α-cristobalite SiO2(101) with 4.9 single silanols per nm², reaction O-Hf(OiPr)3* → O-HfH(OiPr)2* + Me2C=O (β-hydride elimination; following O-H* + Hf(OiPr)4 → O-Hf(OiPr)3* + iPrOH; the grafted Hf is bonded to one O and one OH of the surface), 1.63 nm² cell by r2SCAN+rVV10 -> theoretical thin-slab Eg including surface states prior to reaction 5.17 eV, theoretical thin-slab band gap including surface states at the transition state 3.62 eV, theoretical thin-slab band gap including surface states after the reaction and removal of any gaseous product 5.26 eV
NH2/NH-terminated β-Si3N4(0001) (6.0 NH2/nm², 6.0 NH/nm²), etch step (*N)2(*NH)SnF + HCl(g) → (*N)2SnClF···*NH2 (HCl adding across the Sn-N back bond (to *NH); Sn in place of the reacting Si atom), periodic slab with a lateral area of 1.50 nm² by HSE06-D3(BJ)//r2SCAN+rVV10 -> theoretical Eg of the thin slab before reaction, surface states included 4.30 eV, slab HOMO energy vs. vacuum before the reaction step -5.15 eV, vacuum-referenced lowest unoccupied eigenvalue of the slab prior to the step -0.85 eV, theoretical thin-slab band gap including surface states after the reaction step and removal of any gaseous product 4.10 eV, vacuum-aligned highest occupied level of the product slab, free of gaseous products -5.53 eV, vacuum-referenced energy of the slab's lowest unoccupied state after reaction and desorption of any volatile product -1.44 eV
H/Si(100)-(2×1) with H-Si-Si-H dimers, etch step (*Si)2(*SiH)Si• + NF3(g) → (*Si)2(*SiH)SiF + NF2(g) (the dangling bond taking F from NF3), periodic slab with a lateral area of 1.18 nm² by HSE06-D3(BJ)//r2SCAN+rVV10 (remark: its k-points omit Γ, so the gap may be too wide) -> theoretical Eg of the thin slab before reaction, surface states included 1.48 eV, slab HOMO energy vs. vacuum before the reaction step -5.30 eV, vacuum-referenced lowest unoccupied eigenvalue of the slab prior to the step -3.82 eV, theoretical band gap of the thin slab at the transition state, including surface states 1.32 eV, theoretical thin-slab band gap including surface states after the reaction step and removal of any gaseous product 2.09 eV, vacuum-aligned highest occupied level of the product slab, free of gaseous products -5.70 eV
slab of Ge(111) whose top-layer atoms are each capped with one H, etch step (*Ge)SiH2(OH) → *GeH + SiH(OH)(g) (SiH(OH) leaving), periodic slab with a lateral area of 1.25 nm² by HSE06-D3(BJ)//r2SCAN+rVV10 (remark: its k-points omit Γ, so the gap may be too wide; the saddle covers only part of the step) -> theoretical band gap of the thin slab at the transition state, including surface states 1.83 eV